We ran r2SCAN-D4/SMD//B3LYP-D4 on the aqueous scission of the germanium–oxygen bond in Ge(OH)F₂-OGe(OH)₃ (a molecular model for GeO₂) by HF in the presence of H₃O⁺ (reactants plus 3 explicit H2O, preformed etchant complex conc. 1 M, associative mechanism) (remark: this method missed its lab check) and found that its Gibbs energy barrier at 25 °C (largest rise from the reactants or any minimum reached first, even off the path) is 43.4 kJ/mol and its log10 of the Eyring rate per bond in s⁻¹ (25 °C, 1 mol/L of preassociated etchant) is 5.2.